DFT results

Ca2Zr3O8 (C2/m), (100) surface, 15.7 Å film / HSE / IP: 5.27 eV
SnZnS2 (Cm), sheet, 1 layer / LDA (remark: doubtful) / IP: 6.13 eV
RhSbSe4 (C2/m), sheet, 2 layers / N12 / IP: 5.24 eV
Ge1 O8 Sc4(110) surface (C2/m, no. 12), 8.9 Å film / HISS / IP: 7.00 eV
Pb2CdS3 (Cmcm), (001) surface, 5.8 Å film / GGA-PBEsol / IP: 4.60 eV
Hf2 Mg1 O5(001) surface (Cmcm, no. 63), 10.4 Å film / r²SCAN / IP: 5.64 eV
Na1 O4 S1(001) surface (P-1, no. 2), 11.5 Å film / GGA-PBEsol / IP: 7.23 eV
As1 Br1 S1 (P21/m, no. 11), 2D slab, 2 layers / r2SCAN+D3(BJ) / IP: 6.40 eV
Cl4 Pa1(110) surface (I41/amd, no. 141), 11.7 Å film / HISS / IP: 8.06 eV
Na4InBr5 (I4/m), (100) surface, 19.2 Å film / LDA / IP: 4.73 eV
As1 In2 P1(010) surface (Pmc21, no. 26), 7.3 Å film / HLE17 / IP: 6.09 eV
As1 Ca1 Mg1 Sb1 Sr1(100) surface (Cmc21, no. 36), 6.7 Å film / r²SCAN / IP: 3.74 eV